Computed values

r²SCAN run on Hf3TaN2 (P63/mmc, no. 194) finished: density = 14.05 g/cm³, energy above competing phases = 93 meV/atom, cohesive energy = 7.40 eV/atom, states at Fermi level = 0.69 per eV per atom
r²SCAN run on Dy3Ag3Bi4 (I-43d, no. 220) finished: density = 10.60 g/cm³, energy above competing phases = 126 meV/atom
r2SCAN+rVV10 run on Al2S3 (aluminium sulphide) (R-3m, no. 166) finished: density = 2.71 g/cm³, energy above competing phases = 77 meV/atom, cohesive energy = 4.53 eV/atom; vs observed: Al2S3 (P61): cohesive energy 4.59 eV per atom (heats of formation); Al2S3 (wurtzite): density 2550 kg/m³
r²SCAN run on PdAu4 (R-3m, no. 166) finished: density = 17.48 g/cm³, energy above competing phases = 34 meV/atom, cohesive energy = 3.60 eV/atom, states at Fermi level = 0.34 per eV per atom
r2SCAN+rVV10 run on La3Sb2Te (Immm, no. 71) finished: density = 6.33 g/cm³, energy above competing phases = -4 meV/atom, cohesive energy = 5.14 eV/atom, states at Fermi level = 0.35 per eV per atom
r2SCAN+rVV10 run on SrZrO3 (Pnma) finished: density = 5.47 g/cm³, energy above competing phases = -40 meV/atom, cohesive energy = 6.93 eV/atom; vs observed: density 5.48 g/cm³
r2SCAN0 run on Sn8Ge7TaF48 (Fmmm, no. 69) finished: density = 3.62 g/cm³, energy above competing phases = 68 meV/atom
r²SCAN run on Bi5Se5S2 (C2/m) finished: density = 7.21 g/cm³, energy above competing phases = 65 meV/atom, cohesive energy = 2.85 eV/atom, states at Fermi level = 0.24 per eV per atom
r²SCAN run on LaHg5 (P-62m, no. 189) finished: density = 12.45 g/cm³, energy above competing phases = 0 meV/atom, cohesive energy = 1.39 eV/atom, states at Fermi level = 0.33 per eV per atom
r²SCAN run on Hf24Mo8C32O (P1, no. 1), nonmagnetic calculation finished: density = 11.68 g/cm³, cohesive energy = 7.65 eV/atom, states at Fermi level = 0.239 per eV per atom
r²SCAN run on Ti36CS36 (P-6m2), no spin finished: density = 4.43 g/cm³, cohesive energy = 5.37 eV/atom, states at Fermi level = 0.712 per eV per atom
r²SCAN run on Er3Zr2Sn4 (P21/c), no spin finished: density = 8.47 g/cm³, states at Fermi level = 0.569 per eV per atom
r²SCAN run on zinc-blende ZnSe (F-43m, no. 216) finished: density = 5.27 g/cm³, energy above competing phases = -527 meV/atom, cohesive energy = 2.85 eV/atom; vs observed: density 5.27 g/cm³ (zincblende), cohesive energy 2.7 eV per atom (zincblende)
r2SCAN+rVV10 run on BaAs3 (C2/m, no. 12) finished: density = 5.48 g/cm³, energy above competing phases = -26 meV/atom, cohesive energy = 3.65 eV/atom, states at Fermi level = 0.06 per eV per atom
r²SCAN run on KAsClF3 (Pbca, no. 61) finished: density = 2.97 g/cm³, energy above competing phases = 6 meV/atom, cohesive energy = 3.56 eV/atom
r²SCAN run on half-Heusler LuPtSb (F-43m, no. 216) finished: density = 11.93 g/cm³, energy above competing phases = -215 meV/atom, cohesive energy = 5.50 eV/atom